Calculated properties

HoMo6Se6S2 in R-3; r2SCAN+rVV10; charge-current spin polarization Pj (majority spin positive) 0.0 %; square root of the Fermi-surface average of v_F² 1.82 10⁵ m/s; smallest principal plasma frequency 0.97 eV; resistivity–mean free path product 49.6 10⁻¹⁶ Ω m²; best-axis resistivity scaling figure of merit ρ0 × λ 24.6 10⁻¹⁶ Ω m²; resistivity scaling figure of merit ρ0 × λ (worst axis) 101.3 10⁻¹⁶ Ω m²
Nb3Co3Ni17P6 in R3m; r2SCAN meta-GGA; charge-current spin polarization Pj (majority spin positive) 0.0 %; smallest principal plasma frequency 1.21 eV; largest plasma energy ħω_p along any direction 1.38 eV; resistivity–mean free path product 37.1 10⁻¹⁶ Ω m²; best-axis resistivity scaling figure of merit ρ0 × λ 34.1 10⁻¹⁶ Ω m²; resistivity scaling figure of merit ρ0 × λ (worst axis) 44.8 10⁻¹⁶ Ω m²
Nb3Te4 in P63/m; r2SCAN+rVV10; charge-current spin polarization Pj (majority spin positive) 0.0 %; square root of the Fermi-surface average of v_F² 2.19 10⁵ m/s; smallest principal plasma frequency 0.50 eV; resistivity–mean free path product 48.8 10⁻¹⁶ Ω m²; best-axis resistivity scaling figure of merit ρ0 × λ 17.9 10⁻¹⁶ Ω m²; resistivity scaling figure of merit ρ0 × λ (worst axis) 351.7 10⁻¹⁶ Ω m²
Nb6C7 in P-3m1; r2SCAN+rVV10; charge-current spin polarization Pj (majority spin positive) 0.0 %; square root of the Fermi-surface average of v_F² 3.73 10⁵ m/s; smallest principal plasma frequency 2.42 eV; resistivity–mean free path product 16.7 10⁻¹⁶ Ω m²; best-axis resistivity scaling figure of merit ρ0 × λ 13.7 10⁻¹⁶ Ω m²; resistivity scaling figure of merit ρ0 × λ (worst axis) 29.7 10⁻¹⁶ Ω m²